Computed values

## wurtzite AlN with oxygen substituted on 6.25% of anion sites and a compensating cation-vacancy concentration of 2.08% of cation sites, (0001) film at -1% biaxial strain, Al47N45O3 cell, uniform polarization reversal through the layered hexagonal structure
r²SCAN+rVV10 results
Ps along c (ΔP/2): 135.6 μC/cm2
average anion displacement relative to the cations: 1.203 Å
average dynamical charge per anion along the switching path: -2.87 e